Calculated properties

Within DFT (r2SCAN), the complex formed by a substitutional arsenic impurity at the silicon site and a vacancy on the oxygen sublattice in alpha-quartz SiO2 (lowest-energy configuration for each charge state) (remark: not checked against measurements) is found to have a relaxation volume of the defect with charge 0 of -1.1 Å³. Within r2SCAN+rVV10, the reaction AsH3(g) → AsH2* + H* (dissociative adsorption; AsH2 goes to the Ga atom and H to the P atom) at the two atoms of one dimer (bare Ga and bare P) on clean GaP(001)-(2×4) in the mixed-dimer model (slab model with a 2.36 nm² lateral cell) is found to have a transition-state interatomic distance of the As–Ga bond made in the reaction of 2.52 Å, a transition-state interatomic distance of the H–P bond made in the reaction of 1.84 Å, a TS bond length of the As–H bond that is cleaved of 1.73 Å and a lower-bound estimate of the transition structure's imaginary frequency of 916 1/cm. A substitutional carbon impurity at the antimony site in cubic GaSb (-1 charge state, 1 × 10²⁰ defects per cm³, excluding phonon scattering by free carriers) was studied in HSE06 (partly with r2SCAN force constants) + T-matrix and Boltzmann transport (remark: the same calculation in r2SCAN missed its lab check on dopants that give free carriers; the defect's scattering is probably a little low), where its average defect scattering rate of 0.5 THz phonons from the force-constant difference alone equals 0.014 ns⁻¹, its average defect scattering rate of 1 THz phonons from the force-constant difference alone equals 0.51 ns⁻¹, its average defect scattering rate of 1.5 THz phonons from the force-constant difference alone equals 11 ns⁻¹, its average defect scattering rate of 2 THz phonons from the force-constant difference alone equals 72 ns⁻¹ and its average defect scattering rate of 3 THz phonons from the force-constant difference alone equals 86 ns⁻¹. Within PBEsol ΔSCF on HSE06 geometries, an O atom (bonded to 2 Si at 1.59 to 1.63 Å with an angle of 132°; 4.3 Å from the defect's centre; 0.9 Å into the amorphous SiO2 from the interface) at an O vacancy (charge -1; spin moment 1 μB; 2.7 Å into the amorphous SiO2 from the interface) in a stack of SiO2 on Si3N4 (remark: atoms' shifts narrowly missed their lab check; one small model of the interface) is found to have an O 1s initial-state shift with respect to the average binding energy in the interior of the amorphous SiO2 without the defect of -0.80 eV and a core-hole relaxation contribution to the O 1s chemical shift vs. the defect-free a-SiO2 interior average of -0.34 eV. An O atom (bonded to 1 In, 2 Ga and 1 Zn; 2.58 Å from the defect) at an O vacancy holding two H (charge +2; as one H on metal and a hydroxyl; the missing O was bonded to 1 In, 1 Ga and 1 Zn; nearest metals Zn at 1.9 Å, Ga at 2.0 Å, In at 2.5 Å, Ga at 2.7 Å and Ga at 3.1 Å) in am-InGaZnO4 was studied in HSE06 on r2SCAN geometries (remark: such values missed their lab check; a learned potential made the glass; the sign means little, as η is near 1), where its NQCC C_Q for ¹⁷O equals 3.79 MHz. Zn single atom + V_Se(top) + V_Se(bottom), same column, in free-standing 1H-MoSe2 monolayer (adatom at its binding site) was studied in r2SCAN+rVV10 (remark: this method missed its lab check), where its d_⊥ from the sheet mid-plane equals 1.89 Å. The complex formed by an aluminum substitutional and an interstitial chromium atom in Si-I (charge 0, spin 5/2, about C3v symmetry, nucleus: Si with 4 Si at 2.35 to 2.36 Å, 4.5 Å from the atom with the most spin, mean of 6 alike) was studied in r2SCAN on HSE06 geometries (remark: the isotropic part lacks core polarization), where its isotropic hyperfine interaction with the ²⁹Si nucleus equals -3.25 MHz and its anisotropic ²⁹Si hyperfine constant b (A∥ = a + 2b) equals -0.18 MHz. the gas-phase reaction HMe-amd → CH3NHC(CH3)N + CH3 (HMe-amd: N,N'-dimethylacetamidine) was studied in optB88-vdW//PBE0-D3(BJ), where its reaction enthalpy Δ_rH at T = 298 K equals 314.6 kJ/mol. Si–Si bond rupture on H₂O attack in aqueous medium (silicon represented by the cluster Si(OH)3–SiH3) (microsolvated by 6 additional waters, in pure water, associative channel) was studied in r2SCAN-D4/SMD//B3LYP-D4 (remark: this method missed its lab check; in ωB97M-V/SMD it lies below a neighboring minimum, so is no barrier from that side), where its Gibbs free energy of the first transition state (Si-O bond formation and H transfer) relative to the separated reactants at 25 °C equals 60.9 kJ/mol. O vacancy in the vicinity of the a-InGaZnO4/a-SiO2 interface (1.6 Å deep in a-SiO2, measured from interface 1) was studied in DFT (r2SCAN) (remark: one site in one model; one charge is only metastable; a nearby site is lower; a lower state of another sort isn't counted; the same calculation in HSE06 missed its lab check), where its (+2/+1) charge transition level above the VBM of amorphous InGaZnO4 equals 3.90 eV. Within r2SCAN+rVV10, wz-AlN:Sc (50 at.% of cations) with Sc in unbroken [0001] columns (no applied stress or strain, modeled with an Al24Sc24N48 cell) (remark: this method missed its lab check; functionals disagree widely) is found to have a piezoelectric coupling coefficient k_t^2 of 39.0 %. The reaction O-H* + BCl3 → O-BCl2* + HCl (first ligand exchange) on hydroxylated α-Al2O3(0001) with 15.3 bridging OH/nm² (slab model with a 1.37 nm² lateral cell) was studied in transition-state theory on r2SCAN+rVV10 (remark: this method missed its lab check on barriers; the products lie above the transition state), where its log10 of the rate constant in s⁻¹ from the adsorbed state at 100 °C equals 9.5, its log10 of the rate constant in s⁻¹ from the adsorbed state at 200 °C equals 10.2, its log10 of the rate constant in s⁻¹ from the adsorbed state at 300 °C equals 10.6 and its log10 of the rate constant in s⁻¹ from the adsorbed state at 400 °C equals 11.0. polar orthorhombic (Pca21) Hf0.25Zr0.75O2 with Ca on 3.12% of the cation sites and compensating vacancies on 1.56% of the O sites (stress-free, one quasi-random Zr24Hf7CaO63 cell, single domain, axis 1 the long one and 3 along the polarization as counted from fluorite) was studied in hybrid DFT (HSE06) (remark: not checked against measurements), where its stiffness coefficient C11 equals 346 GPa, its stiffness coefficient C22 equals 392 GPa, its stiffness coefficient C33 equals 392 GPa, its stiffness coefficient C23 equals 129 GPa, its stiffness coefficient C13 equals 103 GPa and its stiffness coefficient C12 equals 135 GPa. Within transition-state theory on RPBE//r2SCAN+rVV10, the ligand transfer F* + HCOOH → HCOO* + HF, which hands HCOO to a top Hf atom (originally bonded to 5 F and 1 O) on amorphous HfO2 with 6.7 F per nm² (1.19 nm² cell) (remark: r2SCAN+rVV10 missed its lab check on barriers; a lower path may exist; one patch of a glass that a learned potential made; the barrier may be largely the molecule's release from another site; the products lie above the transition state; the surface is metastable, as it has a lower form) is found to have a log10(rate/s⁻¹) per free site, from the gas at 1 Torr and 250 °C of -3.6, a log10(rate/s⁻¹) per free site, from the gas at 1 Torr and 350 °C of -2.9, a log10 of the rate constant (s⁻¹) from the adsorbed state at 150 °C of -0.4, a log10 of the rate constant (s⁻¹) from the adsorbed state at 250 °C of 2.1 and a log10 of the rate constant (s⁻¹) from the adsorbed state at 350 °C of 3.8. Within rev-vdW-DF2, an adlayer of cod on Si-terminated PtSi(011) (axes b < a < c) (1.58 nm² cell, cod: 1,5-cyclooctadiene) (remark: a forced packing, past saturation) is found to have an eΦ at an adsorbate coverage of 3.8 per nm² of 4.00 eV and a mean atoms-in-molecules (Bader) net charge per adsorbate at 3.8 per square nanometre of -0.83 e. the breakup of an adsorbed B2 molecule into 2 surface-bound boron atoms on the Si-terminated (011) face of IrSi (unit cell edges b < a < c) was studied in harmonic transition-state theory on rev-vdW-DF2 (remark: this method missed its lab check on barriers), where its decadic logarithm of the forward rate coefficient in s⁻¹ at 200 °C equals -1.4, its decadic logarithm of the forward rate coefficient in s⁻¹ at 300 °C equals 1.1, its decadic logarithm of the forward rate coefficient in s⁻¹ at 400 °C equals 2.9 and its 300 °C reverse rate constant per site at unit coverages, log10(k/s⁻¹) equals 9.1. Within r2SCAN + Landauer transport, the hcp Ru(0001) / Al-terminated Cmmm Al2Ti(001) junction (lower crystal first, 15:4 ratio of surface cells, max. strain 1.8%, 13° between close-packed directions of adjacent crystals) (remark: this method missed its lab check on sharp joins of pure metals; an idealized interface) is found to have a RA product of 3.78 fΩ m², an electron reflection coefficient R (mean), bottom Ru side incidence of 89.3 %, a mean interface reflection probability for electrons from the upper Al2Ti of 47.0 % and a ballistic Landauer conductance per unit area of 0.1803 ×10¹⁵ S/m². One HF molecule in CH2-bridged OSG (SiCOH) with CH2 at 25% of the bridging sites (modeled as Si32C16O48H32) was studied in r2SCAN+rVV10 (remark: not checked against measurements; the glass is a bond-switching model), where its median permeation activation energy E_P (5 cells, maximum along the most favorable pathway through the glass, measured from the free gas) equals -0.16 eV, its permeation activation energy E_P including zero-point energy (highest point of the easiest path across the glass, gas-phase reference, 5-cell median) equals -0.11 eV, its activation energy for diffusion, from the most stable site to the top of the easiest path through the glass (median of 5 cells) equals 0.44 eV and its median ZPE-corrected diffusion barrier over 5 cells, from the most stable site to the highest point of the easiest path through the amorphous network equals 0.41 eV. O-substituted monolayer MoS2 with 5.7 S atoms per nm² replaced (periodic surface cell, 1.40 nm² in area) was studied in r2SCAN+rVV10, where its mean atoms-in-molecules (AIM) charge by Bader partitioning for added O with Mo coordination number 3 equals -1.05 e and its d_O-Mo (avg.), added O bound to 3 Mo equals 2.100 Å. Within r2SCAN+rVV10, a free-standing ZrO2 slab (parent phase: polar orthorhombic Pca21, orientation: (111), cation layers: 5) (peroxide-type oxygen adsorption on both sides, 4 O per side per 46 Å² cell, polar c-axis) (remark: not checked against measurements; includes the effect of the field from its faces' net charge) is found to have a surface excess energy per unit area relative to the parent crystal and gaseous O2 at 0 K, averaged over both sides of 2.178 J/m^2, a total energy referenced to the bulk monoclinic (P21/c) crystal and isolated O2 molecules at T = 0 K of 656.8 meV per cation and an energy of the peroxide-bearing film minus that of the bare film and the O2 consumed, per added O of 0.421 eV. An In atom (bonded to 5 O; 2.62 Å from the defect) at interstitial H (charge +1; as a hydroxyl; nearest metals Zn at 2.5 Å, In at 2.6 Å, Ga at 2.6 Å, In at 3.3 Å and Ga at 3.4 Å) in amorphous In-Ga-Zn-O (In:Ga:Zn = 4:2:3) was studied in LAK on r2SCAN geometries (remark: such values missed their lab check, which had only other elements; a learned potential made the glass; includes a lasting rearrangement of the glass), where its C_Q(¹¹⁵In) equals 211 MHz. An O atom (bonded to 1 In and 2 Ga at 1.83 to 2.08 Å) in amorphous In-Ga-Zn-O (In:Ga:Zn = 1:2:1) (no defects, quench #4) was studied in DFT (r2SCAN) (remark: such values missed their lab check; a learned potential made the glass), where its NQCC C_Q for ¹⁷O equals 5.89 MHz and its quadrupolar asymmetry equals 0.26. adsorbed AlBrCl on Al-terminated Al3Ti(110) was studied in rev-vdW-DF2, where its net atoms-in-molecules (AIM) charge of the adsorbate equals -0.73 e, its ΔΦ_ads at an area of 1.4 nm² per adsorbate equals 0.24 eV and its top harmonic vibrational frequency of the adsorbed species equals 393 1/cm. Within DFT (r2SCAN), an In atom (bonded to 5 O; 3.64 Å from the defect) at an O vacancy holding one H (charge -1; as H on metal; the missing O was bonded to 2 In and 1 Zn; nearest metals In at 1.6 Å, In at 2.1 Å, In at 2.2 Å, Zn at 2.6 Å and Zn at 3.1 Å) in amorphous In-Ga-Zn-O (In:Ga:Zn = 3:1:1) (remark: not checked against measurements; a learned potential made the glass; it may ionize in a larger cell; metals trap two of the electrons, and in HSE06 such forms are almost never as stable as charge +1; without the cell's charged background, about 0.2 eV higher per unit of positive charge; with the core hole its sign may differ) is found to have an In 1s binding energy shift without final-state effects, relative to the In average in the defect-free film of -0.20 eV and an initial-state ΔBE(In 1s) vs. the same atom without the defect of -0.02 eV.